Simulation summary

Ti$_{6}$CuCd [Pm-3] by r2SCAN → calculated density 5.81 g cm⁻³, signed distance to the hull of all other phases (positive above) 71 meV/atom, E$_{coh}$ 4.14 eV atom⁻¹, Fermi-level density of states 0.95 per eV per atom